DFT results

r2SCAN+rVV10 predicts that the reaction O-H* + MoO2Cl2 → O-MoO2Cl* + HCl at a full inhibitor layer of (dimethylamino)dimethyl(octyl)silane (bound by SiMe2(nOct)(NMe2) + H* → SiC10H23* + C2H7N; 2.7 per nm²), less one molecule per cell, on a-Al₂O₃ (7.2 OH/nm²) (A = 1.11 nm² per cell) (remark: one patch of a glass that a learned potential made; the slab has a lower form) has a net Bader charge of the reacting O atom at the TS of -1.40 e, a net Bader charge of the reacting H atom at the TS of 0.61 e, a net Bader charge of the reacting Mo atom at the TS of 2.60 e and a net Bader charge of the reacting Cl atom at the TS of -0.69 e.
optB88-vdW//r2SCAN+rVV10 predicts that the reaction O-H* + Ta(NtBu)(NMe2)3 → O-Ta(NtBu)(NMe2)2* + HNMe2 (Ta(NtBu)(NMe2)3 = (tert-butylimido)tris(dimethylamido)tantalum) at a full inhibitor layer of (dimethylamino)trimethylsilane (bound by SiMe3(NMe2) + H* → SiC3H9* + C2H7N; 2.8 per nm²), less one molecule per cell, on a-SiO₂ (4.1 OH/nm²) (A = 1.45 nm² per cell) (remark: not checked against measurements; includes a rearrangement of the surface; one patch of a glass that a learned potential made; the slab has a lower form) has an E_TS(inhibited) − E_TS(uninhibited), each at its best site of 0.57 eV.
transition-state theory on optB88-vdW//r2SCAN+rVV10 predicts that the reaction C8H18O3P* + H2O → OctPO3H2 + OH* at a full inhibitor layer of octylphosphonic acid (bound by OctPO3H2 → PC8H18O3* + ½ H2; 5.7 per nm²) on clean Ru(0001) (supercell area 1.57 nm², p_gas = 10 Pa) (remark: r2SCAN+rVV10 missed its lab check on layers' densities and losses; a higher saddle may lie on the way; includes a rearrangement of the surface; other bonds change too) has an Arrhenius activation energy E_a with the adsorbed state as initial state, T = 250 °C of 3.09 eV and a log10 k_fwd (k_fwd in s⁻¹, adsorbed reactant) at 250 °C of -17.2.
transition-state theory on ωB97M-V//r2SCAN+rVV10 gives the reaction Ge-H* + SiH3Cl → Ge-Cl* + SiH4 on 2×1 reconstruction of the Si₀.₅Ge₀.₅ (100) surface terminated with one hydrogen per dimerized atom (supercell area 1.22 nm², p_gas = 10 Pa) (remark: not checked against measurements; one random arrangement of the alloy) a lg(k_des/s⁻¹) for gaseous product desorption, T = 250 °C of 12.9.
rev-vdW-DF2//r2SCAN+rVV10 predicts that dicarbonyl(methylcyclopentadienyl)(nitrosyl)molybdenum adsorbed on a full inhibitor layer of aniline (bound by aniline → C6H6N* + ½ H2; 2.7 per nm²) on clean W(110) (A = 1.48 nm² per cell) (remark: not checked against measurements) has an adsorption energy of the intact molecule, negative when bound of -0.75 eV.
RPBE//r2SCAN+rVV10 predicts that the reaction F* + MoOCl4 → Cl* + MoOFCl3 on F-terminated TiN(111) (a full F monolayer on the sites of the next N layer) (A = 0.93 nm² per cell) (remark: not checked against measurements; a structure isn't fully relaxed; the product isn't quite the equation's) has a ΔE_rxn (separated reactants → separated products, surface annealed) of -0.06 eV.
r2SCAN+rVV10 gives an inhibitor layer of (dimethylamino)trimethylsilane (bound by SiMe3(NMe2) → SiC5H14N* + ½ H2) on clean Rh(111) (0.99 nm² supercell, coverage of 1.0 molecules/nm²) an electron work function of 3.90 eV.
r2SCAN+rVV10 gives the reaction RuO3(OH)* + H2 → RuHO2(OH)2* on disordered RuO2 layer on Ru(0001), with 3.8 OH per nm² (a model of ruthenium's native oxide), carrying the product of O-H* + RuO4 → O-RuO3(OH)* (A = 1.57 nm² per cell) (remark: one patch of a glass that a learned potential made; the reference surface relaxed to a lower form; the surface rearranged as it relaxed) a d_TS(H–O) of the bond formed in the reaction of 1.29 Å, a d_TS(Ru–H) of the bond formed in the reaction of 1.86 Å, a transition-state distance of the cleaved H-H bond of 0.93 Å and a lower bound on the imaginary frequency of the transition state of 1275 cm-1.
r2SCAN+rVV10 predicts that bis(ethylcyclopentadienyl)ruthenium adsorbed on a full inhibitor layer of isopropanol (bound by iPrOH → C3H7O* + ½ H2; 3.4 per nm²), less one molecule per cell, on bare Cu(111) (1.48 nm² cell) has a minimum H(molecule)–Cu(surface) distance of 2.51 Å, a precursor Ru height relative to the top of the undisturbed layer (highest heavy atom) of 1.2 Å and a net Bader charge on the adsorbed molecule of -0.04 e.
transition-state theory on rev-vdW-DF2//r2SCAN+rVV10 (no better than guessing on published processes) predicts that the initial uptake of TiI4 with no inhibitor on Cu(111) (clean) vs. a-SiO₂ (4.1 OH nm⁻²) (precursor partial pressure 10 Pa) (remark: this method missed its lab check on sticking probabilities; first steps on ideal surfaces, not a film's selectivity; one patch of a glass that a learned potential made; the slab has a lower form; this approach missed its lab check on selectivity; uptake on Cu(111) may be too high; uptake on SiO2 may be too low) has a log10 of the uptake selectivity for Cu(111) over SiO₂ (ratio of rates) at 250 °C of 3.2 and a log10 of the uptake selectivity for Cu(111) over SiO₂ (ratio of rates) at 400 °C of 3.4.
r2SCAN+rVV10 predicts that the reaction Ru(C5H5)Et(CO)* + H2 → RuHEt(CO)* + CpH on AlN(0001), with NH2 on three in four of the top Al atoms and NH3 on the rest, carrying the product of RuCpEt(CO)2 → Ru(C5H5)Et(CO)* + CO (1.00 nm² cell) (remark: not checked against measurements; the polar slab has an unscreened field; the precursor's own reaction is doubtful) has an activation barrier from the adsorbed state of 0.91 eV, an apparent barrier (transition state vs. separated reactants) of 0.82 eV and a reaction energy between isolated reactants and isolated products of 1.21 eV.
transition-state theory on optB88-vdW//r2SCAN+rVV10 predicts that the reaction C4H11O3Si* + H2O → Si(nBu)(OH)3 + OH* at a full inhibitor layer of butyltrihydroxysilane (bound by Si(nBu)(OH)3 + OH* → SiC4H11O3* + H2O; 4.2 per nm²) on a-HfO₂ (6.7 OH/nm²) (supercell area 1.19 nm², p_gas = 10 Pa) (remark: r2SCAN+rVV10 missed its lab check on layers' densities and losses; one patch of a glass that a learned potential made; the reference surface relaxed to a lower form) has an Arrhenius activation energy of the gaseous product's desorption step, 250 °C of 1.44 eV and a lg(k_des/s⁻¹) for gaseous product desorption, T = 250 °C of 7.2.